Calculated properties

Sn-substituted Hf0.5Zr0.5O2 with the tetragonal P42/nmc structure and an Sn cation fraction of 6.25%, stress-free, one quasi-random Hf15Zr15Sn2O64 cell by HSE06 hybrid DFT (remark: not checked against measurements; the tetragonal cell is distorted, and is tetragonal only on average) => theoretical VBM–CBM gap (counting any defect levels) 5.64 eV
rutile-structured TiO2 with 1 barium substituted for titanium and 1 missing oxygen atom per 8 formula units, lowest arrangement found, stress-free, space group Cm by HSE06 on r2SCAN+rVV10 geometries (remark: not checked against measurements; the rutile cell is partly reconstructed) => theoretical VBM–CBM gap 4.09 eV
perovskite CaTiO3:Zr (2 Zr_Ti per 8 f.u.), one quasi-random cell, stress-free, space group P21 by HSE06 on r2SCAN+rVV10 geometries (remark: not checked against measurements; functionals give different space groups) => theoretical VBM–CBM gap 4.14 eV
wurtzite-structure AlN containing 12.5 at.% beryllium and 12.5 at.% silicon relative to total cations, stress-free, one quasi-random Al36Be6Si6N48 cell by HSE06 on r2SCAN+rVV10 geometries (remark: this method missed its lab check) => theoretical VBM–CBM gap (counting any defect levels) 4.95 eV
polar orthorhombic (Pca2_1) HfO2, La on 12.5% of cation sites, Ti on 6.25% of cation sites, compensating O vacancies on 3.12% of O sites, stress-free, one quasi-random Hf26La4Ti2O62 cell, uniform polarization reversal with the polar and spacer layers swapping roles by HSE06 on r2SCAN+rVV10 geometries (remark: the polar phase is strongly distorted; the band's highest image may be no saddle) => theoretical VBM–CBM gap (at the transition state) 4.88 eV
wurtzite AlN with B on 8.33% of the cation sites, with the dopants filling whole columns along c, stress-free, Al44B4N48 cell by HSE06 on r2SCAN+rVV10 geometries (remark: this method missed its lab check) => theoretical VBM–CBM gap (counting any defect levels) 5.75 eV
rutile TiO2 with 1 Sc for Ti and 1 interstitial H in 8 formula units, lowest arrangement found, stress-free, space group P1 by DD-PBE0 on r2SCAN+rVV10 geometries (remark: not checked against measurements) => theoretical VBM–CBM gap 3.47 eV
non-polar orthorhombic (Pbcn) HfO2 with La on 6.25% of the cation sites and compensating vacancies on 1.56% of the O sites, with the dopants filling adjacent cation planes in turn, normal to the polar phase's c axis, stress-free, Hf30La2O63 cell by HSE06 on r2SCAN+rVV10 geometries (remark: not checked against measurements) => theoretical VBM–CBM gap (counting any defect levels) 5.18 eV
wurtzite-structure GaN with 33.3% of its cation sites occupied by La, (0001) film at -3% biaxial strain, one quasi-random Ga32La16N48 cell by HSE06 on r2SCAN+rVV10 geometries (remark: this method missed its lab check) => theoretical VBM–CBM gap (counting any defect levels) 2.38 eV
Ti-doped antipolar orthorhombic Pbca HfO2 with 6.25% of the cation sites occupied by Ti, clamped to the polar phase's (111) plane at 0% biaxial strain, in its own lowest orientation, one quasi-random Hf30Ti2O64 cell by r2SCAN+rVV10 (remark: not checked against measurements) => theoretical VBM–CBM gap (counting any defect levels) 3.40 eV
Yb-doped polar orthorhombic HfO2 (Pca2₁) with Yb on 12.5% of cation sites and charge-compensating vacancies on 3.12% of O sites, stress-free, one quasi-random Hf28Yb4O62 cell by HSE06 hybrid DFT (remark: not checked against measurements; 4f levels left out) => theoretical VBM–CBM gap (counting any defect levels) 5.44 eV
polar orthorhombic (Pca2_1) ZrO2, La on 3.12% of cation sites, Ga on 3.12% of cation sites, compensating O vacancies on 1.56% of O sites, stress-free, one quasi-random Zr30LaGaO63 cell, uniform polarization reversal with the polar and spacer layers swapping roles by HSE06 on r2SCAN+rVV10 geometries => theoretical VBM–CBM gap (at the transition state) 5.05 eV